Simulation summary

CaIr$_{4}$Sn$_{6}$ (space group I$\bar{4}$2m, no. 121), iridium-193 Mössbauer spectra by DFT-r2SCAN → isomer shift against Ir metal (Ir) -0.74 mm/s
Rh$_{4}$IrIn$_{5}$ (space group P4/mmm, no. 123), iridium-193 Mössbauer spectra by DFT-r2SCAN → isomer shift against Ir metal (Ir) -1.52 mm/s
Y$_{2}$Ni$_{15}$Ir$_{2}$ (space group R$\bar{3}$m, no. 166), iridium-193 Mössbauer spectra by DFT-r2SCAN → isomer shift against Ir metal (Ir) 0.82 mm/s
ScRuIrGa (space group Pmmm), 193Ir Mössbauer spectrum by DFT-r2SCAN → isomer shift against Ir metal (Ir) -0.03 mm/s